First-principles data

Q: What does non-SCC DFTB (tight binding) give for SiO2 (I41/amd)?
A: The energy relative to the C2221 structure is 306.5 meV/atom.